DFT results

AgPbRhF6 (P42nm) by r2SCAN => average partial charge on silver by Bader partitioning 0.83 e, average partial charge on lead by Bader partitioning 1.65 e, average partial charge on rhodium by Bader partitioning 1.67 e, average partial charge on fluorine by Bader partitioning -0.69 e